Simulation summary

CrMo2NbN2 (space group P4mm, No. 99), +3% (001) biaxial strain | hybrid DFT (HSE06) (remark: doubtful) | calculated bandgap: 0.00 eV
CsCdCoH6 (space group P312), at 6 GPa | DFT-PBEsol | volume per atom: 11.6 Å^3/atom
orthorhombic indium tungstate, (001) biaxial strain, ε_∥ = +3%, ε_⊥ = 0 | hybrid DFT (HSE06) | ⟨d_NN⟩: 1.816 Å | d_min(O–first shell): 1.765 Å | longest O–neighbour distance in the first coordination sphere: 1.778 Å
Te2Se (space group R3m), -1.2% biaxial strain in the (0001) plane | r2SCAN+D3(BJ) | volume per atom: 30.4 Å^3/atom
CuIn4Sb4S (space group R3m) | DFT-PBEsol | density of states within about 0.2 eV of the Fermi energy: 0.491 states/eV per atom
CdBeSiO4 (space group I-4, No. 82) | DFT-PBEsol | average electron effective mass: 0.41 mₑ
ordered W0.5Mo0.5S0.5Te1.25Se0.25 (space group Cm, No. 8), (001) biaxial strain, ε_∥ = +3%, ε_⊥ = 0 | r2SCAN+D3(BJ) | hole effective mass (harmonic mean over directions): 1.234 mₑ | strain energy: 23.20 meV per atom | average in-plane stress (tensile positive): 5.098 GPa
AgEuTeF (space group P4/nmm, No. 129), with the lattice vectors of EuAgSeF | hybrid DFT (HSE06) | magnetic moment: 1.75 μB/atom
SnNi6Cr (space group P4/mmm, No. 123) | DFT (r2SCAN) | magnetic moment: 0.27 μB/atom
Co3AgRu3 (space group R3m, No. 160) | DFT (r2SCAN) | magnetic moment: 1.18 μB/atom
ordered Hf0.5Ti0.5MoSi4 (space group P2, No. 3) | rSCAN | density of states within about 0.4 eV of the Fermi energy: 0.323 states/eV per atom
MnY2B2C2 (space group Ibam, No. 72) | DFT-PBE | ΔE_f: -0.10 eV/atom